First-principles data

Compound; Space group; Theory; ρ [g/cc]; Mean distance to the closest neighbouring atom [Å]; Lattice parameter along the a axis [Å]; Lattice parameter b [Å]; Length of lattice vector c [Å]; Lattice angle β of the conventional cell [°]
In3Ag5O4; C2/m; DFT-PBE; 6.428; 2.155; 11.46; 6.397; 8.066; 124.1